{"compound": "CdPb4S3Se2", "space_group": "I4/mmm", "method": "PET-OMat-S (machine-learned potential)", "formation energy [eV/atom]": -0.52}
{"compound": "SrCuSb", "space_group": "P4/nmm", "method": "PBEsol", "formation energy [eV/atom]": -0.64}
{"compound": "Ni3GeS4", "space_group": "Pmm2", "method": "r2SCAN+rVV10", "formation energy [eV/atom]": -0.42}
{"compound": "LiZrPdIn", "space_group": "P-43m", "method": "HSE06", "remark": "doubtful: it includes the strain energy of another functional's geometry", "formation energy [eV/atom]": -0.59}
{"compound": "TiIrRhGa", "space_group": "I-4m2", "method": "RPA@r2SCAN", "formation energy [eV/atom]": -0.88}
{"compound": "V4ZnSnC2", "space_group": "P-6m2", "method": "BEEF-vdW", "remark": "doubtful: it includes the strain energy of another functional's geometry", "formation energy [eV/atom]": -0.33}
{"compound": "t-hafnium dioxide", "method": "r2SCAN", "formation energy [eV/atom]": -3.88, "experiment": "HfO2 (monoclinic, P21/c): formation enthalpy -1144.7 kJ/mol (298 K)"}
{"compound": "Al5N2As2Sb", "space_group": "R3m", "method": "r2SCAN", "formation energy [eV/atom]": -0.42}
{"compound": "Ba6SSe3Te2", "space_group": "C2/m", "method": "r2SCAN", "formation energy [eV/atom]": -2.28}
{"compound": "Al3In3P2Bi3Sb", "space_group": "Pmm2", "method": "PET-OMAD-S (machine-learned potential)", "formation energy [eV/atom]": -0.04}
{"compound": "Au2PdAg", "space_group": "Fm-3m", "method": "PET-OMat-S (machine-learned potential)", "formation energy [eV/atom]": -0.09}
{"compound": "Ti2NbSb", "space_group": "Ama2", "method": "PET-OMAD-S (machine-learned potential)", "formation energy [eV/atom]": -0.42}
{"compound": "ScTi2In3", "space_group": "Cmmm", "method": "PBEsol", "formation energy [eV/atom]": -0.29}
{"compound": "Ba2In3GaO8", "space_group": "P3", "method": "PBEsol+D3", "remark": "doubtful: it includes the strain energy of another functional's geometry", "formation energy [eV/atom]": -1.89}
{"compound": "calcium thiosilicate", "space_group": "P21/m", "method": "MACE-MPA-0+D3(BJ) (machine-learned potential)", "formation energy [eV/atom]": -1.66}
{"compound": "FeCo3Pd3", "space_group": "R3m", "method": "PBEsol", "formation energy [eV/atom]": 0.11}